First-principles data

trigonal TiNb$_2$MoN$_4$ (space group P3m1) | LDA | average DOS within approximately ±0.2 eV of the Fermi level: 0.443 states/eV per atom
tetragonal CaNiSi (space group P4/nmm) | PBEsol | average DOS within approximately ±0.2 eV of the Fermi level: 0.651 states/eV per atom | Hill-averaged shear modulus G$_H$: 41.50 GPa | E$_{Hill}$: 103.4 GPa | elastic constant C$_{11}$: 152.8 GPa | elastic constant C$_{12}$: 27.95 GPa | elastic constant C$_{13}$: 44.38 GPa
AuAgIn (space group P4/nmm) | HSE06 | average DOS within approximately ±0.2 eV of the Fermi level: 0.280 states/eV per atom
orthorhombic Cu$_3$Ge, (010)-plane biaxial strain: +2% | SCAN | average DOS within approximately ±0.2 eV of the Fermi level: 0.270 states/eV per atom